Simulation summary

Q: What does PBEsol give for a Co atom occupying a Fe lattice site in rhombohedral FeV3Nb2 (space group No. 166) (1 in 4)?
A: The electronic density of states near the Fermi level (within about 0.4 eV) is 1.091 states/eV per atom.

Task: estimate the HSE06 result for the orthorhombic ordered Mg0.5Cd0.5S(010) surface (space group No. 59) (7.9 Å film).
Answer: E_vac − E_VBM 5.8 eV

Q: What does r²SCAN give for cubic ZnSr2SeO6 (space group No. 225) (remark: doubtful)?
A: The harmonic mean of the directional hole effective masses is 1.132 m0.

Task: estimate the r²SCAN result for a Cd atom occupying an Al lattice site (site 5 of 5) in rhombohedral Al5NiTi (space group No. 160) (1 in 20).
Answer: electronic density of states near the Fermi level (within about 0.4 eV) 0.503 states/eV per atom

Task: estimate the TASK result for the rhombohedral SnGaCu(10-11) surface (space group No. 166) (11.0 Å film).
Answer: electronic density of states near the Fermi level (within about 0.2 eV) 0.280 states/eV per atom

Q: What does PBEsol give for a neutral Sr vacancy in SrAgCuGe2 (space group I-4m2) (25-atom cell)?
A: The electronic density of states near the Fermi level (within about 0.4 eV) is 0.398 states/eV per atom.

Q: What does LDA give for YSc2CBi (space group P2/m)?
A: The electronic density of states near the Fermi level (within about 0.4 eV) is 0.781 states/eV per atom.

Task: estimate the SevenNet-0 (machine-learned potential) result for triclinic SnGe4CSi2 (space group No. 1).
Answer: volume per atom 20 A^3/atom

Task: estimate the HSE06 result for a Hf atom occupying a Zr lattice site in cubic GaCuZr (space group No. 216) (1 in 8).
Answer: electronic density of states near the Fermi level (within about 0.4 eV) 0.178 states/eV per atom

Q: What does HSE06 give for hexagonal Mo3BaTe3 (space group No. 176)?
A: The theoretical band gap is 0.0 eV.

Q: What does r²SCAN give for the monoclinic Sn5PbTe6(010) surface (space group No. 12) (6.7 Å film)?
A: The surface energy is 0.5 J m⁻².

Task: estimate the r²SCAN result for a neutral interstitial C atom in cubic CuNi4Ta (space group No. 216) (24-atom cell).
Answer: maximum host-atom displacement Δr_max 0.592 angstrom

Task: estimate the v2-sregTM result for the (10-10) surface of Ta2Ni3Al (space group P63/mmc) (8.4 Å film).
Answer: work function Φ 4.4 eV

Task: estimate the PET-OMat-S (machine-learned potential) result for a neutral Hf vacancy in hexagonal Al3CuCoRhHf3 (space group No. 174) (27-atom cell, from the pure elements).
Answer: formation energy E_f 3.0 eV

Q: What does HSE06 give for trigonal ordered Si0.5Ge0.25Sn0.25 (space group No. 156)?
A: The theoretical max. energy gap near E_F is 0.401 eV and the theoretical HOMO-LUMO energy gap ΔE_HL is 0.401 eV.

Task: estimate the PBEsol result for rhombohedral ordered Sr2.5Ca1.5NiS6 (space group No. 155) (remark: doubtful: the gap is so narrow that the bands may be inverted).
Answer: harmonic mean of the directional hole effective masses 0.710 m0